Simulation summary

compound; theory; remark; result
BaSi/Si(111) interface, with segregated Se; r2SCAN with HSE06 band edges; this method failed its lab check; "electron injection barrier 0.58 eV; hole injection barrier 0.54 eV"
IrSi(001)/Si(111) contact; r²SCAN; "an idealized interface; this method failed its lab check"; "Schottky barrier height for electrons, φ_Bn 0.61 eV; p-type Schottky barrier height 0.17 eV"
monoclinic Ni3Sn4(20-1)/monoclinic LuNbO4(010); r2SCAN+rVV10 with HSE06 band edges; this method failed a lab check: a barrier's change between two metals on one substrate; "electron injection barrier 0.56 eV; hole injection barrier 4.65 eV"
ZrSi on GaSb(001); r2SCAN with HSE06 band edges; "this method failed a lab check: a barrier's change between two contacts on one III–V crystal; this method failed a lab check: a barrier's change between two nitrides or other such compounds on Si or Ge"; "electron injection barrier 0.36 eV; hole injection barrier 0.17 eV"
hexagonal RhTe(10-10)/trigonal HfS2(0001); r2SCAN+rVV10 with HSE06 band edges; this method failed a lab check: a barrier's change between two metals on one substrate; "electron injection barrier 0.30 eV; hole injection barrier 1.54 eV"
CaO(001) (rock salt structure) with a W(110) overlayer; r2SCAN+rVV10 with HSE06 band edges; -; electron injection barrier 2.17 eV
tetragonal Sn(110)/monoclinic V2O5(001); r2SCAN+rVV10 with HSE06 band edges; this method failed a lab check: a barrier's change between two metals on one substrate; "electron injection barrier 0.29 eV; hole injection barrier 2.54 eV"
Eu/CdS(0001) interface; r2SCAN with HSE06 band edges; "this method failed a lab check: a barrier's change between two contacts on one III–V crystal; this method failed a lab check: a barrier's change between two nitrides or other such compounds on Si or Ge"; "electron injection barrier -0.24 eV; hole injection barrier 2.41 eV"
rhombohedral Ti5Al2C3(0001)/cubic SiGe(110); r2SCAN+rVV10 with HSE06 band edges; this method failed a lab check: a barrier's change between two metals on one substrate; "electron injection barrier 0.63 eV; hole injection barrier 0.38 eV"
KBr(110) (rock salt structure) with a Ti(0001) overlayer; r2SCAN+rVV10 with HSE06 band edges; -; electron injection barrier 0.93 eV
ScGa3/Si(111) interface; r2SCAN with HSE06 band edges; this method failed its lab check; "electron injection barrier 0.49 eV; hole injection barrier 0.63 eV"
monolayer MoTe2 on TiS2; r2SCAN+rVV10 with HSE06 band edges; this method failed a lab check: a barrier's change between two contacts, against spectra; "electron injection barrier 1.375 eV; hole injection barrier 0.001 eV"
4H-SiC channel with an amorphous La0.6Dy0.4O1.5 dielectric; r2SCAN with hybrid band edges; "a learned potential made the glass; this method failed a lab check: barrier for electrons; 4f levels left out"; CBO (insulator relative to the semiconductor) 0.154 eV
Sc3Si5/BP(001) interface; r2SCAN with HSE06 band edges; "this method failed a lab check: a barrier's change between two contacts on one III–V crystal; this method failed a lab check: a barrier's change between two nitrides or other such compounds on Si or Ge"; "electron injection barrier 0.81 eV; hole injection barrier 1.13 eV"
single-layer MoSe2 on a ZrTe2 electrode; r2SCAN+rVV10 with HSE06 band edges; this method failed a lab check: a barrier's change between two contacts, against spectra; "electron injection barrier 1.158 eV; hole injection barrier 0.647 eV"
TiSi2/Si(100) interface, with segregated La; r2SCAN with HSE06 band edges; this method failed its lab check; "electron injection barrier 0.40 eV; hole injection barrier 0.72 eV"
tetragonal Ti4O5(001)/tetragonal InGaSb2(100) [zincblende (110)]; r2SCAN+rVV10 with HSE06 band edges; this method failed a lab check: a barrier's change between two metals on one substrate; "electron injection barrier 0.02 eV; hole injection barrier 0.09 eV"
K/BeTe(110) interface; r2SCAN with HSE06 band edges; "this method failed a lab check: a barrier's change between two contacts on one III–V crystal; this method failed a lab check: a barrier's change between two nitrides or other such compounds on Si or Ge"; "electron injection barrier 0.77 eV; hole injection barrier 1.64 eV"
single-layer SnSe on an Al(110) electrode; r2SCAN+rVV10 with HSE06 band edges; "the sheet didn't stay whole; this method failed a lab check: a barrier's change between two contacts, against spectra"; "electron injection barrier 0.572 eV; hole injection barrier 0.973 eV"
Pd2Ga/InGaAs2(110) interface; r2SCAN with HSE06 band edges; this method failed its lab check; "electron injection barrier 0.01 eV; hole injection barrier 0.51 eV"
I4/m Ti5Se4(100) on Pca21 ZrO2(100); r2SCAN+rVV10 with HSE06 band edges; this method failed a lab check: a barrier's change between two metals on one substrate; "electron injection barrier 0.97 eV; hole injection barrier 4.53 eV"
LaSn3/GaN(000-1) interface; r2SCAN with HSE06 band edges; this method failed its lab check; "electron injection barrier 1.26 eV; hole injection barrier 1.89 eV"
hexagonal Ti3Al(10-10)/monoclinic Pb2O3(10-2); r2SCAN+rVV10 with HSE06 band edges; this method failed a lab check: a barrier's change between two metals on one substrate; "electron injection barrier 0.19 eV; hole injection barrier 1.80 eV"
ZrIr2/AlGaN2(0001) interface; r2SCAN with HSE06 band edges; this method failed its lab check; "electron injection barrier 1.00 eV; hole injection barrier 3.19 eV"
cubic FeCo(110)/monoclinic As2Te3(001); r2SCAN+rVV10 with HSE06 band edges; this method failed a lab check: a barrier's change between two metals on one substrate; "electron injection barrier 0.01 eV; hole injection barrier 0.66 eV"
Pt2Ge on AlGaN2(10-10); r2SCAN with HSE06 band edges; this method failed its lab check; "electron injection barrier 1.87 eV; hole injection barrier 2.32 eV"
WSi2/Ga2AsP(001) interface; r2SCAN with HSE06 band edges; "this method failed a lab check: a barrier's change between two contacts on one III–V crystal; this method failed a lab check: a barrier's change between two nitrides or other such compounds on Si or Ge"; "electron injection barrier 1.19 eV; hole injection barrier 0.62 eV"
hexagonal La(0001)/tetragonal Sr4P2O(001); r2SCAN+rVV10 with HSE06 band edges; this method failed a lab check: a barrier's change between two metals on one substrate; "electron injection barrier 0.13 eV; hole injection barrier 1.78 eV"
Nb5Si3/AlN(0001) interface; r2SCAN with HSE06 band edges; this method failed its lab check; "electron injection barrier 2.56 eV; hole injection barrier 3.04 eV"
cubic Co2MnSi(111)/rhombohedral YOF(0001); r2SCAN+rVV10 with HSE06 band edges; this method failed a lab check: a barrier's change between two metals on one substrate; "electron injection barrier 2.01 eV; hole injection barrier 4.64 eV"
monolayer ZrNCl on TiTe2; r2SCAN+rVV10 with HSE06 band edges; this method failed a lab check: a barrier's change between two contacts, against spectra; "electron injection barrier 0.375 eV; hole injection barrier 2.506 eV"
hexagonal Pm(0001)/SiC(110) (F-43m); r2SCAN+rVV10 with HSE06 band edges; "this method failed a lab check: a barrier's change between two metals on one substrate; 4f levels left out"; "electron injection barrier 0.83 eV; hole injection barrier 1.40 eV"